{"formula": "tetragonal VAu4", "sg": "I4/m", "xc": "r2SCAN", "principal EFG component V_zz at the Au site [×10²¹ V/m²]": -4.32, "EFG asymmetry parameter η at the Au site": 0.06}
{"formula": "orthorhombic CsAu2SbSe4", "sg": "I222", "xc": "r2SCAN+rVV10", "principal EFG component V_zz at the Au site [×10²¹ V/m²]": -43.8, "EFG asymmetry parameter η at the Au site": 0.25}
{"formula": "hexagonal TiRhPt", "sg": "P63/mmc", "xc": "r2SCAN", "principal EFG component V_zz at the Pt site [×10²¹ V/m²]": -10.6, "EFG asymmetry parameter η at the Pt site": 0.00}
{"formula": "cubic Hf2Ir", "sg": "Fd-3m", "xc": "r2SCAN", "principal EFG component V_zz at the Ir site [×10²¹ V/m²]": 27.8, "EFG asymmetry parameter η at the Ir site": 0.00, "Ir NQCC (absolute value) [MHz]": 549, "highest Ir NQR frequency [MHz]": 274}